interstitial H near the Al₂O₃/As-terminated GaAs(001) interface, 3.5 Å into the amorphous Al2O3 from interface 2, the lower As-terminated (001) face of GaAs against Al2O3, bonded to 1 O at charge +1, bonded to 1 Al at charge -1 by DFT-r2SCAN (remark: one site in one model; one charge is only metastable; the same calculation in HSE06 missed its lab check) -> transition level above valence band of GaAs (+1/-1) -0.55 eV